DFT results

r²SCAN with semicore states predicts that an O atom (bonded to 3 Ga at 1.82 to 1.95 Å) in amorphous Ga2O3 (defect-free, quenched sample 6) (remark: such values missed their lab check; a learned potential made the glass) has an oxygen-17 quadrupolar coupling C_Q of 4.65 MHz.

HSE06 on r²SCAN geometries gives an O atom (bonded to 1 In and 2 Ga; 2.81 Å from the defect) at an O vacancy (charge +2; the missing O was bonded to 2 In and 1 Ga; nearest metals In at 2.2 Å, In at 2.3 Å, Ga at 2.8 Å, Ga at 3.3 Å and Ga at 3.5 Å) in amorphous In-Ga oxide (In:Ga = 1:2) (remark: such values missed their lab check; a learned potential made the glass; includes a lasting rearrangement of the glass) an oxygen-17 quadrupolar coupling C_Q of 6.09 MHz.